compound; space group; system; functional; result
CoPd2Te2; No. 72; (110) slab, outermost layer Pd, subsurface Te; r2SCAN; site-projected magnetic moment of the outermost Co atoms 1.75 Bohr magnetons
La2PtAs2; No. 194; (10-12) slab, outermost layer La, subsurface half a plane of Pt and As; r2SCAN+rVV10; E_surf 1.23 J m⁻²